MACE-MPA-0 (machine-learned potential) predicts that WPt2Co [Cmcm, #63] (remark: without LO-TO splitting) has a highest zone-center phonon frequency of 207 cm⁻¹.
PET-OMat-S (machine-learned potential) gives USeAs [P4/nmm, #129] (remark: without LO-TO splitting) a highest zone-center phonon frequency of 189 cm⁻¹.
PET-MAD-S 1.6 (machine-learned potential) predicts that BaSrAl2F10 [C2, #5] (remark: without LO-TO splitting) has a highest zone-center phonon frequency of 711 cm⁻¹.
SevenNet-l3i5+D3(BJ) (machine-learned potential) predicts that ordered In0.8Ga0.2N [I-4, #82] (remark: without LO-TO splitting) has a highest zone-center phonon frequency of 577 cm⁻¹.
r²SCAN predicts that a two-dimensional structure of WMoS3Se (uniaxial ΔL/L0 = -1% along the in-plane direction orthogonal to a shortest lattice vector) (remark: without LO-TO splitting) has a highest zone-center phonon frequency of 445 cm⁻¹.
PET-OMat-S (machine-learned potential) gives CoAl4Cu3 [P3m1, #156] (remark: without LO-TO splitting) a highest zone-center phonon frequency of 369 cm⁻¹.
MACE-MPA-0 (machine-learned potential) gives Hf2Pt3Ru3 [Pmmm, #47] (remark: without LO-TO splitting) a highest zone-center phonon frequency of 174 cm⁻¹.
GGA-PBEsol gives SrMoSe3 [Pm-3m, #221] (remark: without LO-TO splitting) a highest zone-center phonon frequency of 242 cm⁻¹.
GGA-PBEsol predicts that ZnPbTe2 [P4/mmm, #123] (remark: without LO-TO splitting) has a highest zone-center phonon frequency of 120 cm⁻¹.
GGA-PBEsol gives wurtzite MgSe [P6_3mc, #186] (uniaxially strained by -2.25% along [1-100]) (remark: without LO-TO splitting) a highest zone-center phonon frequency of 294 cm⁻¹.
PET-OMat-S (machine-learned potential) predicts that Co10CuPd [Cm, #8] (remark: without LO-TO splitting) has a highest zone-center phonon frequency of 295 cm⁻¹.
LDA predicts that Zn3SeTe2 [I-4m2, #119] (remark: without LO-TO splitting) has a highest zone-center phonon frequency of 228 cm⁻¹.